Within GGA-PBEsol, SnSr3Ge2F18 (space group R32) is found to have an energy of mixing from SrSnF6 and SrGeF6 in the P312 structure of -5.819 meV/atom.